Calculated properties

According to PBEsol on HSE06 geometries, interstitial Cr in diamond-cubic Ge (space group Fd-3m) (at the measured lattice, charge +1, spin 5/2, about Td symmetry, nucleus: Ge with 4 Ge at 2.45 Å, 4.71 Å from the atom with the most spin, mean of 12 alike) (remark: the isotropic part lacks core polarization) has an isotropic hyperfine coupling A_iso of the ⁷³Ge nucleus of -1.97 MHz and a ⁷³Ge axial hyperfine parameter b (defined by A∥ = a + 2b) of -0.06 MHz.